1. ruthenium (0001) surface with an ordered (2×2) oxygen adlayer in hcp hollows at 1/4 monolayer coverage, reaction [C2H6N]* + Ru(EtCp)2 → EtCp* + [C2H6N]Ru(EtCp) (Ru(EtCp)2 = bis(ethylcyclopentadienyl)ruthenium) at a full inhibitor layer of (dimethylamino)trimethylsilane (bound by SiMe3(NMe2) → SiC3H9* + C2H6N*; 1.1 per nm²), surface cell area 1.76 nm²: rev-vdW-DF2//r2SCAN+rVV10 (remark: not checked against measurements; a lower path may exist; a structure isn't fully relaxed; from a constrained structure, not a true saddle) transition-state energy (relative to the separated reactants) 2.55 eV, activation barrier (from the adsorbed state) 3.38 eV
2. hydroxylated rutile-type SnO2(110) with 4.7 μ1-OH and 4.7 μ2-OH per nm², reaction O-H* + MoCl5 → O-MoCl4* + HCl at a full inhibitor layer of (dimethylamino)trimethylsilane (bound by SiMe3(NMe2) + H* → SiC3H9* + C2H7N; 2.3 per nm²), surface cell area 1.29 nm²: rev-vdW-DF2//r2SCAN+rVV10 (remark: not checked against measurements; a higher saddle may lie on the way; from a constrained structure, not a true saddle; sensitive to the slab's thickness) transition-state energy (relative to the separated reactants) 1.90 eV, activation barrier (from the adsorbed state) 2.23 eV, shift of the transition-state energy by the inhibitor (inhibited less uninhibited surface, each at its best site) 2.81 eV
3. clean tungsten (110) surface, reaction C4H11O3Si* + H2 → Si(nBu)(OH)3 + H* at a full inhibitor layer of butyltrihydroxysilane (bound by Si(nBu)(OH)3 → SiC4H11O3* + ½ H2; 5.4 per nm²), surface cell area 1.48 nm²: RPBE//r2SCAN+rVV10 (remark: r2SCAN+rVV10 missed its lab check on layers' densities and losses; a higher saddle may lie on the way) transition-state energy (relative to the separated reactants) 1.53 eV, largest barrier from a minimum on the path itself 1.25 eV
4. amorphous MoO3 with 4.1 OH per nm² (a model of molybdenum's native oxide), carrying the product of Ru(PhEt)(Et-chd) → Ru(PhEt)* + Et-chd, reaction Ru(PhEt)* + H2 → RuH(PhEt·H)*, surface cell area 1.46 nm²: optB88-vdW//r2SCAN+rVV10 (remark: not checked against measurements; a lower path may exist; an approximate top, which may be no true saddle; one patch of a glass that a learned potential made; the precursor's own reaction is doubtful) transition-state energy (relative to the separated reactants) 0.97 eV
5. amorphous SiO2 with 4.1 OH per nm², reaction O-H* + Mn(iPr-amd)2 → O-Mn(iPr-amd)* + HiPr-amd (Mn(iPr-amd)2 = bis(N,N'-diisopropylacetamidinato)manganese) at a full inhibitor layer of (dimethylamino)trimethylsilane (bound by SiMe3(NMe2) + H* → SiC3H9* + C2H7N; 2.8 per nm²), 1.45 nm² cell: ωB97M-V//r2SCAN+rVV10 (remark: not checked against measurements; a higher saddle may lie on the way; one patch of a glass that a learned potential made; the slab has a lower form) transition-state energy (relative to the separated reactants) 1.72 eV, activation barrier (from the adsorbed state) 2.79 eV
6. OH-terminated amorphous HfO2 (6.7 OH nm⁻²), reaction Hf(NMe2)4 → HfC8H24N4(H)* (in which the surface's O-H bond parts, with what it took from the surface in brackets; Hf(NMe2)4 = tetrakis(dimethylamido)hafnium) at a full inhibitor layer of 1-octanethiol (bound by OctSH + OH* → C8H17S* + H2O; 4.2 per nm²), less one molecule per cell,, surface cell area 1.19 nm²: ωB97M-V//r2SCAN+rVV10 (remark: not checked against measurements; from a constrained structure, not a true saddle; one patch of a glass that a learned potential made; the top may be a constrained point on the way into the layer) transition-state energy (relative to the separated reactants) -0.53 eV, activation barrier (from the adsorbed state) 0.28 eV
7. amorphous Si3N4 film surface with NH2 and NH site densities of 4.3 and 4.3 nm⁻², respectively, reaction [C8H17O3P]H* + MoO2Cl2 → [C8H17O3P]MoO2Cl* + HCl at a full inhibitor layer of octylphosphonic acid (bound by OctPO3H2 + NH2* → PC8H18O3* + NH3; 4.3 per nm²), less one molecule per cell,, surface cell area 1.16 nm²: HSE06-D3(BJ)//r2SCAN+rVV10 (remark: not checked against measurements; an unconfirmed saddle; its edge-sharing tetrahedra may be unusually reactive; one patch of a glass that a learned potential made; the reference layer relaxed to a lower form; the slab has a lower form) transition-state energy (relative to the separated reactants) -0.06 eV, activation barrier (from the adsorbed state) 0.55 eV
8. (0001) surface of wurtzite CoO bearing 5.7 bridging OH groups per square nanometre, representing cobalt native oxide, reaction HfCl4 → HfCl3* + Cl* at a full inhibitor layer of 3-hexyne (bound by hexyne + H* → C6H11*; 2.8 per nm²), surface cell area 1.40 nm²: rev-vdW-DF2//r2SCAN+rVV10 (remark: not checked against measurements; the top may be a constrained point on the way into the layer; the top of the way in, as none of the reaction's own was located; this method nearly closes the oxide's gap) transition-state energy (relative to the separated reactants) 0.25 eV, shift of the transition-state energy by the inhibitor (inhibited less uninhibited surface, each at its best site) 2.59 eV